PdBaSe₃ (space group P6₃/mmc) by PBEsol → volume 24.6 A^3/atom
CrTlO₂Cl₂ (space group Pmm2), no spin by SCAN+rVV10 → volume 18.6 A^3/atom
CoFeLa₆C₈ (space group P1̄) by PBEsol+DMFT → maximum long-time d-shell magnetic moment in the paramagnetic phase 0.704 μB, largest instantaneous d-shell moment m_inst 1.796 μB, QP mass enhancement 1.489
ZnCd₂Sb₂ (space group P3m1) by PET-MAD-S 1.6 (machine-learned potential) → K_0 46 GPa
CaAl2Po4 (space group I422) by HSE06 → calculated band-gap energy 1.37 eV
GaReMoC (space group P3̄m1) by HSE06 → electronic DOS in a window of about ±0.2 eV centered on the Fermi energy 0.536 states/eV per atom, Voigt–Reuss–Hill shear modulus 41.24 GPa, Hill Young's modulus E_H 115.9 GPa, elastic constant C11 213.7 GPa, elastic constant C12 176.7 GPa, elastic constant C13 196.2 GPa
Si₂C₃ (space group Imm2), at 2 GPa by rev-vdW-DF2 → volume 10.1 A^3/atom
Si₂CGe (space group C2/m) by r2SCAN (remark: doubtful: a label or description may not fit the structure that was computed) → electronic DOS in a window of about ±0.2 eV centered on the Fermi energy 0.232 states/eV per atom
SnPdCu₂ (space group R3m), at 2.5 GPa by CHGNet 0.3.0 (machine-learned potential) → volume 14.9 A^3/atom
Ba₄SbTe₂Br (space group I4/mmm) by MS-B86bl (remark: doubtful) → effective mass of electrons 0.41 m_e
Sr4PBiS (space group I4mm), at 1 GPa by r2SCAN → effective mass of electrons 0.15 m_e
Nb₄Hf₃N₇ (space group R3̄m), at 6 GPa by PBEsol → volume 10.6 A^3/atom
AuScCa (space group P6̄2m) by LDA → calculated band-gap energy 0.00 eV
Y2AuPd3 (space group P4mm) by r2SCAN (remark: doubtful) → electronic DOS in a window of about ±0.2 eV centered on the Fermi energy 0.379 states/eV per atom
MnGeSe₄ (space group C2/m), spins alternating (001) planes by LDA → net magnetization 0.00 μB/atom
MnNiZn2 (space group I4/mmm), at 3 GPa by r2SCAN → electronic DOS in a window of about ±0.2 eV centered on the Fermi energy 0.384 states/eV per atom, average Fermi velocity 5.810 10⁵ m/s, spin polarization ratio near the Fermi energy -13.76 %, Voigt–Reuss–Hill shear modulus 53.04 GPa, Hill Young's modulus E_H 141.1 GPa, elastic constant C11 185.8 GPa
MoRbBr₆ (space group R3̄m) by r2SCAN → lattice constant a 10.10 Å, c-axis length 9.054 Å, mass density 4.117 g/cc, mean nearest-neighbor separation 2.650 Å
Pt₆Co₅ (space group Immm) by LDA (VWN) → electronic DOS in a window of about ±0.4 eV centered on the Fermi energy 1.323 states/eV per atom, spin polarization ratio near the Fermi energy -43.76 %, maximum local spin moment 1.913 μB
Ti₂FeTe₄ (space group C2/m) by r2SCAN → K_0 71 GPa
Sr₂SiGeH₁₂ (space group R3̄m), -1.2% biaxial strain in the (0001) plane by SOGGA → strain energy 1.163 meV/atom, half-trace of the in-plane stress tensor (compression negative) -1.376 GPa
PtSnSe₄ (space group C2/m) by HSE06 → onset of the high-absorption region (α ≥ 10/μm) 1.829 eV, power reflection coefficient at 589 nm 44.41 %, refractive index n (λ = 589 nm) 4.651, extinction coefficient at 589 nm 1.238, refractive index n (λ = 193 nm) 2.134, extinction coefficient at 193 nm 2.094
AuCu₃S₂ (space group R32) by MACE-MPA-0 (machine-learned potential) → heat of formation -0.11 eV per atom
Rb₂O₈IBr (space group I4̄m2), at 2.5 GPa by PBEsol → calculated band-gap energy 2.29 eV
C₄H₁₂F₄O₂Se₂Sn₂ (space group P1̄), +2.4% uniaxial strain along [100], other dimensions held by rVV10 → directionally averaged hole effective mass (harmonic mean) 2.600 m_e, strain energy 0.408 meV/atom, uniaxial normal stress (compression negative) 0.439 GPa